First-principles data

Q: What does r²SCAN give for Zn substituting for Al at the Σ5 (210)[001] symmetric tilt grain boundary in L1_2-Al3Sc (one segregated atom for every 1.12 nm² of boundary) (remark: not checked against measurements)?
A: The change in Griffith work of interfacial separation per solute atom (Rice-Wang, negative if embrittling), solute at the energetically preferred site on either fracture surface is 0.20 eV, the areal change in separation energy caused by the solute, for the most favorable site on either fracture surface is 0.03 J m-2 and the energy to transfer the solute from a substitutional site in bulk Al3Sc to its most stable site on either fracture surface is -0.11 eV.

Q: What does r²SCAN with semicore states give for a Zn atom (bonded to 4 O at 1.92 to 1.99 Å) in amorphous In-Ga-Zn oxide (In:Ga:Zn = 2:1:1) (defect-free, quenched sample 4) (remark: such values missed their lab check; a learned potential made the glass)?
A: The ⁶⁷Zn quadrupole coupling constant (C_Q) is 4.4 MHz.

Q: What does r²SCAN+rVV10 give for the band of the N-C stretch of CH3 bonded to N (mixed with the N-C stretch of CH2 bonded to C and N; skeletal bend at Hf bonded to five N; the higher in wavenumber of 2 such; one mode per cell) at the reacting site after the step N-H* + Hf(NEtMe)4 → N-Hf(NEtMe)3* + HNEtMe on α-cristobalite SiO2(101) surface with 4.9 NH2/nm² (in-plane cell area of 1.6 nm²) (remark: such values missed their lab check in r2SCAN+rVV10; one of several forms of this termination; the product may have lower forms)?
A: The harmonic frequency is 1130 1/cm.

Task: estimate the PBEsol on rescaled r²SCAN geometries (VASP) result for Tl replacing In at the coherent twin interface with (111) twin plane in indium phosphide [F-43m] (rotational twin, charge state 0) (remark: not checked against measurements).
Answer: ΔE_seg (site adjacent to the fault plane, nearest position, negative = segregation favored) 0.000 eV

Q: What does LAK on r²SCAN geometries give for a Zn atom (bonded to 4 O; 3.13 Å from the defect) at interstitial H (charge -1; as a hydroxyl; nearest metals In at 2.5 Å, Zn at 2.7 Å, Zn at 2.7 Å, Zn at 2.7 Å and Zn at 2.7 Å) in non-crystalline In–Ga–Zn oxide with [In]:[Ga]:[Zn] = 1:1:4 (remark: such values missed their lab check; a learned potential made the glass; metals trap two of the electrons, and in HSE06 such forms are almost never as stable as charge +1; includes a lasting rearrangement of the glass)?
A: The ⁶⁷Zn quadrupole coupling constant (C_Q) is 35.8 MHz.

Q: What does B2GP-PLYP-D3(BJ)//ωB97X-D3(BJ) give for the gas-phase dissociative electron attachment e⁻ + SiMe2(NMe2) → SiMe2 + NMe2⁻ (remark: not checked against measurements)?
A: The thermochemical onset at 0 K is 2.50 eV.

Task: estimate the ωB97X-D3(BJ) result for the gas-phase ligand exchange Mo(CH2CHCH2)Cp(CO)2 + Zn(C2H5)2 → Mo(C2H5)Cp(CO)2 + Zn(CH2CHCH2)(C2H5).
Answer: reaction entropy change ΔS at 298 K and a pressure of 1 bar 21.3 J/(mol K) and ΔZPVE from reactants to products -5.2 kJ mol⁻¹

Task: estimate the scalar-relativistic LDA result for a pair of neutral K and Zr atoms in vacuum (lowest potential curve found, separated-atom asymptote set to zero) (remark: not checked against measurements).
Answer: energy relative to the separated atoms at R = 1.2 Å 58.17 eV, energy relative to the separated atoms at R = 1.3 Å 39.38 eV, energy relative to the separated atoms at R = 1.4 Å 26.77 eV, energy relative to the separated atoms at R = 1.5 Å 17.96 eV, energy relative to the separated atoms at R = 1.6 Å 11.88 eV and energy relative to the separated atoms at R = 1.8 Å 4.877 eV

Task: estimate the HSE06 on r²SCAN geometries result for a Ga atom (bonded to 4 O at 1.79 to 1.94 Å) in amorphous InGaZnO4 (no defects, quench #5) (remark: such values missed their lab check; a learned potential made the glass).
Answer: ⁷¹Ga C_Q 26.1 MHz

Task: estimate the a mean-field microkinetic model on RPBE//rev-vdW-DF2 (worse than guessing on published processes) result for ABC-type thermal Rh ALD on Rh(111) (A = Rh(hfac)(CO)2, B = O2, C = NH3) (doses: 10 Pa for 2 s then 100 Pa for 10 s then 100 Pa for 10 s, with 5 s purges, hfac: hexafluoroacetylacetonate) (remark: this model missed its lab check; the model has no sink for the precursor's carbon, so any that stays limits growth; no growth of Rh, with solid RhO2 favoured; that may be false, as this functional puts deposition too far uphill).
Answer: net growth per cycle (GPC) of Rh at 200 °C 0.00 atoms/nm² and net growth per cycle (GPC) of Rh at 300 °C 0.00 atoms/nm²

Q: What does transition-state theory on HSE06-D3(BJ)//r²SCAN+rVV10 give for the reaction N-H* + MoCl5 → N-MoCl4* + HCl at a full inhibitor layer of (dimethylamino)trimethylsilane (bound by SiMe3(NMe2) + H* → SiC3H9* + C2H7N; 2.5 per nm²), less one molecule per cell, on amorphous Si2N2O surface model with NH2, OH and NH groups at respective areal densities of 1.7, 3.4 and 3.4 nm⁻² (1.18 nm² supercell, gas pressure 10 Pa) (remark: not checked against measurements; its edge-sharing tetrahedra may be unusually reactive; its electronic state is in doubt; one patch of a glass that a learned potential made; the slab has a lower form; with estimated vibrations)?
A: The log10 of the net rate per site in s⁻¹ at 250 °C, for this reaction in the absence of competing ones is -3.2, the log10 of the net rate per site in s⁻¹ at 400 °C, for this reaction in the absence of competing ones is -2.9 and the log10 of the net rate per site in s⁻¹ at 550 °C, for this reaction in the absence of competing ones is -2.7.

Task: estimate the DD-PBE0 on HSE06 geometries result for a boron atom occupying a hafnium lattice site in baddeleyite-type hafnium oxide (charge +1, spin 1, about C1 symmetry, nucleus: Hf with 7 O at 2.03 to 2.25 Å, 6.3 Å from the atom with the most spin) (remark: a lower, rearranged state exists; the isotropic part lacks core polarization).
Answer: isotropic hyperfine coupling constant of ¹⁷⁷Hf 15.7 MHz and axial hyperfine constant b of hafnium-177 with A∥ = a + 2b 2.52 MHz

Q: What does PBEsol on r²SCAN+rVV10 geometries give for a shorted capacitor of polar (Pca21) Hf0.5Zr0.5O2 (001) between CoAl(110) electrodes (8 cation planes thick, ordered alloy, CsCl-type CoAl strained to fit the film, abrupt single-domain model, polarization counted from cubic fluorite, polarized from bottom to top, with one O moved from the film's outermost layer into the electrode at the bottom interface, one per 79 Å², neutral cell) (remark: not checked against measurements; the electrode is strained by up to 6.9%; an unfinished lab check has two electrodes in the wrong order)?
A: The energy to transfer that O atom into the electrode is 3.18 eV.

Q: What does harmonic transition-state theory on rev-vdW-DF2 give for WO2I2(ads) → WOI2(ads) + O(ads) on Si-terminated tetragonal WSi2(112) (remark: this method missed its lab check on barriers; the surface itself rearranges; an earlier saddle may be higher; no saddle was found on the path)?
A: The decadic logarithm of the forward rate coefficient in s⁻¹ at 200 °C is 8.5, the decadic logarithm of the forward rate coefficient in s⁻¹ at 300 °C is 9.4, the decadic logarithm of the forward rate coefficient in s⁻¹ at 400 °C is 10.0, the lg(k_rev/s⁻¹) at 300 °C, site-normalised, unit coverages is 7.3 and the log10 of the probability of reaction per surface impingement from the gas at 300 °C is 0.0.

Q: What does r²SCAN give for a Zn atom (neighbours O at 1.94, 1.97, 1.98 and 2.07 Å; nearest metal Zn at 2.77 Å; 4.98 Å from the defect) at an O vacancy (charge +1; the missing O was bonded to 1 Ga and 2 Zn; nearest metals Ga at 1.9 Å, Zn at 2.1 Å, Zn at 2.5 Å, Zn at 3.2 Å and Ga at 3.3 Å) in non-crystalline In–Ga–Zn oxide with [In]:[Ga]:[Zn] = 1:1:2 (remark: not checked against measurements; a learned potential made the glass; the isotropic part lacks core polarization; this form is never the stable one in HSE06)?
A: The isotropic value of the ⁶⁷Zn hyperfine A tensor is 8.7 MHz, the principal ⁶⁷Zn HFCC (smallest in magnitude) is 7.5 MHz, the principal ⁶⁷Zn HFCC (middle in magnitude) is 8.6 MHz and the largest-magnitude principal value of the ⁶⁷Zn hyperfine tensor is 10.1 MHz.

Q: What does ωB97M-V//PBE0-D3(BJ) give for the gas-phase reaction Al(OEt)3 + H2S → Al(OEt)2(SH) + EtOH (remark: not checked against measurements; the saddle lies below the separated products; the reactants first form a complex; the barrier from the reactants' complex may be much higher)?
A: The enthalpy of activation, ΔH‡, at T = 298 K for a single step, with separated reactants as the zero of enthalpy is -20.9 kJ mol⁻¹, the apparent Gibbs free energy barrier of the single step at 298 K and 1 bar, relative to infinitely separated reactants is 26 kJ mol⁻¹, the apparent Gibbs free energy barrier of the single step at 500 K and 1 bar, relative to infinitely separated reactants is 58 kJ mol⁻¹ and the apparent Gibbs free energy barrier of the single step at 700 K and 1 bar, relative to infinitely separated reactants is 90 kJ mol⁻¹.